DFT results

DFT (r2SCAN) gives CeMn2Si2 (No. 139) a ρ_calc of 5.71 g/cm^3, an energy relative to competing phases of -67 meV/atom, a cohesive energy of 4.56 eV atom⁻¹ and a total density of states (TDOS) at EF of 0.81 per eV per atom. r2SCAN+rVV10 predicts that AgGa(SeO4)2 (No. 12) has a ρ_calc of 4.99 g/cm^3, an energy relative to competing phases of -9 meV/atom and a cohesive energy of 3.81 eV atom⁻¹.